Calculated properties

amorphous In-Zn oxide (In:Zn = 1:1), O atom (bonded to 2 In and 2 Zn; 2.90 Å from the defect) at interstitial H (charge +1; as a hydroxyl; nearest metals Zn at 2.5 Å, Zn at 2.5 Å, Zn at 2.5 Å, In at 2.7 Å and In at 2.8 Å) | r2SCAN (remark: such values missed their lab check; a learned potential made the glass; includes a lasting rearrangement of the glass) | C_Q(¹⁷O): 1.55 MHz | EFG asymmetry parameter η: 0.88
Ga2O3 with an amorphous structure, O atom (bonded to 3 Ga; 3.18 Å from the defect) at an O vacancy with one H 2.9 Å away (charge -1; as H on metal; the missing O was bonded to 3 Ga; the metals nearest to the vacant site are Ga at 1.3 Å, Ga at 1.6 Å, Ga at 2.6 Å, Ga at 3.5 Å and Ga at 3.5 Å) | HSE06 on r2SCAN geometries (remark: such values missed their lab check; a learned potential made the glass; metals trap two of the electrons; the sign means little, as η is near 1) | C_Q(¹⁷O): 5.26 MHz
amorphous In-Ga-Zn oxide (In:Ga:Zn = 3:1:1), O atom (bonded to 3 In; to 3 In and 1 Ga without the defect; 3.40 Å from the defect) at interstitial H (charge +1; as a hydroxyl; nearest metals In at 2.4 Å, Zn at 2.6 Å, In at 2.6 Å, In at 2.9 Å and Ga at 3.0 Å) | LAK on r2SCAN geometries (remark: such values missed their lab check; a learned potential made the glass) | C_Q(¹⁷O): 3.79 MHz
a-In–Ga–Zn–O with cation ratio In:Ga:Zn = 1:4:1, O atom (bonded to 3 Ga; 2.85 Å from the defect) at an O vacancy holding one H (charge -1; as H on metal; the missing O was bonded to 2 Ga and 1 Zn; nearest metals Ga at 1.3 Å, Ga at 1.7 Å, Zn at 2.1 Å, Ga at 3.0 Å and Ga at 3.5 Å) | LAK on r2SCAN geometries (remark: such values missed their lab check; a learned potential made the glass; metals trap two of the electrons, and in HSE06 such forms are almost never as stable as charge +1) | C_Q(¹⁷O): 5.85 MHz
amorphous indium gallium oxide with an atomic In:Ga ratio of 1:2, O atom (bonded to 1 In and 3 Ga at 1.90 to 2.26 Å), defect-free quenched configuration #6 | LAK on r2SCAN geometries (remark: such values missed their lab check; a learned potential made the glass; the sign means little, as η is near 1) | C_Q(¹⁷O): 1.53 MHz
amorphous gallium zinc oxide with an atomic Ga:Zn ratio of 2:1, O atom (bonded to 2 Ga and 1 Zn; 2.95 Å from the defect) at interstitial H (charge -1; as a hydroxyl; nearest metals Ga at 2.4 Å, Zn at 2.5 Å, Zn at 2.7 Å, Ga at 3.2 Å and Ga at 3.2 Å) | LAK on r2SCAN geometries (remark: such values missed their lab check; a learned potential made the glass; metals trap two of the electrons; the sign means little, as η is near 1) | C_Q(¹⁷O): -4.11 MHz
a-In–Ga–Zn–O with cation ratio In:Ga:Zn = 2:3:1, O atom (bonded to 1 In and 2 Ga; 2.70 Å from the defect) at an O vacancy holding one H (charge +1; as H on metal; the missing O was bonded to 2 In and 2 Ga; nearest metals Ga at 1.9 Å, In at 2.3 Å, Ga at 2.5 Å, In at 2.8 Å and Ga at 3.6 Å) | LAK on r2SCAN geometries (remark: such values missed their lab check; a learned potential made the glass) | C_Q(¹⁷O): 3.14 MHz
a-In–Ga–Zn–O with cation ratio In:Ga:Zn = 1:3:6, O atom (bonded to 2 Ga and 2 Zn; to 1 Ga and 2 Zn without the defect; 3.23 Å from the defect) at an O vacancy (charge 0; the missing O was bonded to 1 Ga and 2 Zn; nearest metals Zn at 1.3 Å, Ga at 1.6 Å, Ga at 2.8 Å, Zn at 2.9 Å and Zn at 3.4 Å) | r2SCAN (remark: such values missed their lab check; a learned potential made the glass) | C_Q(¹⁷O): 2.64 MHz | EFG asymmetry parameter η: 0.88
a-In–Ga–Zn–O with cation ratio In:Ga:Zn = 5:1:3, O atom (bonded to 2 In, 1 Ga and 1 Zn; 3.33 Å from the defect) at an O vacancy (charge +2; the missing O was bonded to 3 In and 1 Zn; nearest metals Zn at 2.1 Å, In at 2.5 Å, In at 2.6 Å, In at 2.8 Å and Zn at 3.1 Å) | r2SCAN (remark: such values missed their lab check; a learned potential made the glass; includes a lasting rearrangement of the glass) | C_Q(¹⁷O): 2.93 MHz | EFG asymmetry parameter η: 0.33
amorphous In-Ga-Zn oxide (In:Ga:Zn = 3:2:1), O atom (bonded to 3 In and 1 Zn at 1.94 to 2.54 Å), defect-free, quenched sample 4 | LAK on r2SCAN geometries (remark: such values missed their lab check; a learned potential made the glass) | C_Q(¹⁷O): 4.55 MHz
amorphous In-Zn oxide (In:Zn = 2:1), O atom (bonded to 4 In; 2.93 Å from the defect) at an O vacancy (charge +2; the missing O was bonded to 1 In and 3 Zn; nearest metals Zn at 1.8 Å, Zn at 2.0 Å, In at 2.7 Å, Zn at 2.7 Å and In at 3.3 Å) | LAK on r2SCAN geometries (remark: such values missed their lab check; a learned potential made the glass) | C_Q(¹⁷O): 1.78 MHz
amorphous gallium zinc oxide with an atomic Ga:Zn ratio of 5:1, O atom (bonded to 2 Ga and 1 Zn; 3.18 Å from the defect) at interstitial H (charge +1; as a hydroxyl; nearest metals Ga at 2.4 Å, Ga at 2.5 Å, Ga at 2.7 Å, Ga at 3.1 Å and Ga at 3.4 Å) | HSE06 on r2SCAN geometries (remark: such values missed their lab check; a learned potential made the glass; includes a lasting rearrangement of the glass) | C_Q(¹⁷O): 6.14 MHz
amorphous indium zinc oxide with an atomic In:Zn ratio of 5:1, O atom (bonded to 3 In; 3.31 Å from the defect) at an O vacancy (charge 0; the missing O was bonded to 3 In; nearest metals In at 1.6 Å, In at 1.9 Å, In at 2.1 Å, In at 3.6 Å and In at 3.6 Å) | LAK on r2SCAN geometries (remark: such values missed their lab check; a learned potential made the glass) | C_Q(¹⁷O): 4.42 MHz
amorphous indium gallium oxide with an atomic In:Ga ratio of 1:1, O atom (bonded to 2 In and 1 Ga; 2.31 Å from the defect) at interstitial H (charge -1; as a hydroxyl; nearest metals Ga at 2.6 Å, In at 2.7 Å, In at 2.9 Å, In at 2.9 Å and Ga at 2.9 Å) | HSE06 on r2SCAN geometries (remark: such values missed their lab check; a learned potential made the glass; metals trap two of the electrons, and in HSE06 such forms are almost never as stable as charge +1) | C_Q(¹⁷O): 6.07 MHz
amorphous indium zinc oxide with an atomic In:Zn ratio of 1:2, O atom (bonded to 2 In and 2 Zn; 3.38 Å from the defect) at an O vacancy (charge +2; the missing O was bonded to 4 Zn; nearest metals Zn at 2.0 Å, Zn at 2.1 Å, Zn at 2.3 Å, Zn at 2.5 Å and Zn at 3.5 Å) | HSE06 on r2SCAN geometries (remark: such values missed their lab check; a learned potential made the glass; includes a lasting rearrangement of the glass) | C_Q(¹⁷O): -2.02 MHz
amorphous gallium zinc oxide with an atomic Ga:Zn ratio of 1:1, O atom (bonded to 2 Ga and 2 Zn at 1.83 to 2.47 Å), defect-free quenched configuration #8 | r2SCAN with semicore states (remark: such values missed their lab check; a learned potential made the glass) | C_Q(¹⁷O): 4.88 MHz